Calculated properties

We ran r2SCAN on GB diffusion of Ga in the Σ5 (310)[001] symmetric tilt GB of fcc Rh (remark: this method missed its lab check) and found that its activation energy Q for diffusion parallel to [1-30], incl. any defect formation is 1.59 eV.
We ran PBEsol ΔSCF on r2SCAN+rVV10 geometries on a Ru atom (in HO4Ru; bonded to 4 O) of reacted RuO4 (turned into HO4Ru (with H from the slab, on Ge)) on OH/H-terminated Ge(100)-(2×1) (one of each per dimer, all OH on the same side of the dimer row) (coverage 0.78 per nm²) (remark: its lab check passed, but had no case like this; its calibration, in a metal, may not carry over; other products may be lower; less sure, as electrons probably drifted into a level that the hole pulls down; less sure for a transition metal in a compound) and found that its BE(Ru 3d5/2) relative to E_vac of the surface prior to adsorption (single-line experimental calibration) is 286.82 eV.
We ran r2SCAN with semicore states on an In atom (bonded to 6 O at 2.17 to 2.34 Å) in amorphous In-Zn oxide (In:Zn = 1:2) (defect-free, quenched sample 7) (remark: such values missed their lab check, which had only other elements; a learned potential made the glass) and found that its quadrupole coupling constant C_Q of ¹¹⁵In is 116 MHz.
When the band of the O-H stretch of hydrogen-bonded OH bonded to Si (one mode per cell) at the reacting site after the step O-HfI3* + H2S → O-HfI2(SH)* + HI (earlier: HfI4 binds at O-H and loses I as HI) on hydroxylated α-cristobalite SiO2(101) (single silanols, 4.9 OH/nm²) (1.6 nm² cell) is calculated with r2SCAN+rVV10 (remark: the product may have lower forms), the avg. bond length (stretching bonds) is 0.979 Å, the Cartesian spring constant between the bonded atoms along the internuclear axis is 40.5 eV/Å² and the H···S hydrogen-bond length is 2.23 Å.